DFT results

Crystal & Case & Functional & Remark & Result \\
\hline
free-standing ZrO$_{2}$ slab (parent phase: monoclinic P21/c, orientation: (101), cation layers: 7) & pristine surface & HSE06 on r²SCAN+rVV10 geometries & this method missed its lab check; the k-mesh can miss a band edge & ionization energy from the bulk VBM averaged over both surfaces 6.88 eV \\
isolated slab with 8 metal-atom layers built from bulk antipolar Pbca HfO$_{2}$ in the (100) orientation & Miller indices referred to a 10.0 × 5.2 × 5.0 Å cell, clean surface & HSE06 on r²SCAN+rVV10 geometries & this method missed its lab check; the k-mesh can miss a band edge & ionization energy from the bulk VBM averaged over both surfaces 8.72 eV \\
free-standing Hf$_{0.5}$Zr$_{0.5}$O$_{2}$ slab (parent phase: monoclinic P21/c, orientation: (110), cation layers: 8) & Hf/Zr in alternate layers, double-sided adsorption, 4 H$_{2}$O per side, cell area 38 Å² & r²SCAN+rVV10 & the same calculation in HSE06 missed its lab check; some molecules are loosely bound and turn easily; sensitive to the arrangement of H; the k-mesh can miss a band edge & ionisation potential from the bulk valence band maximum at the higher-vacuum-level face 6.79 eV; IP (bulk VBM, lower-vacuum-level side) 6.67 eV \\